Calculated properties

Within PBE0-D3(BJ)/SMD//B3LYP-D4, HF2⁻-mediated Zr–O bond scission in the ZrO2 model cluster Zr(OH)F2-OZr(OH)3 in water (plus 3 explicit H2O, etchant conc. 1 M, route beginning with attachment of the incoming group to the metal) (remark: this method missed its lab check; includes the metal's uptake of water; the metal may hold too few waters; forms with a further bridge, which can be much lower, were left out) is found to have a Gibbs energy of the product complex relative to the separated reactants (25 °C) of -122.5 kJ/mol.
Within ωB97M-V/C-PCM//B3LYP-D4, the aqueous cleavage of the Ga-O bond of Ga(OH)2(H2O)-OZn(OH)(H2O)2 (a cluster model of an oxide of In, Ga, Zn or Sn, such as IGZO or ITO) by HF2⁻ (3 further explicit waters, etchant at 1 mol/L, a path on which the metal first binds the new group) (remark: this method missed its lab check; includes the metal's uptake of water; the metal may hold too few waters; forms with a further bridge, which can be much lower, were left out) is found to have a Gibbs energy of the product complex relative to the separated reactants (25 °C) of -26.5 kJ/mol.
the reaction SiH(SiH3)2-SiH3 + F⁻ (Si-Si cleavage, aqueous, Si cluster model) (1 M etchant, 4 more waters treated explicitly, associative channel) was studied in PBE0-D3(BJ)/SMD//B3LYP-D4 (remark: this method missed its lab check), where its Gibbs energy of the product complex relative to the separated reactants (25 °C) equals 8.6 kJ/mol.
the aqueous cleavage of the Ga-O bond of Ga(OH)F(H2O)-OGa(OH)2(H2O) (a cluster model of Ga2O3) by HF2⁻ (3 further explicit waters, etchant at 1 mol/L, a path on which the metal first binds the new group) was studied in ωB97M-V/C-PCM//B3LYP-D4 (remark: this method missed its lab check; includes the metal's uptake of water; the metal may hold too few waters; forms with a further bridge, which can be much lower, were left out), where its Gibbs energy of the product complex relative to the separated reactants (25 °C) equals -57.4 kJ/mol.
aqueous F⁻-induced Si–Si bond cleavage in SiH3–SiH3, a cluster model for silicon (1 M etchant, 2 more waters treated explicitly, associative channel) was studied in r2SCAN-D4/SMD//B3LYP-D4 (remark: this method missed its lab check), where its Gibbs energy of the product complex relative to the separated reactants (25 °C) equals -39.3 kJ/mol.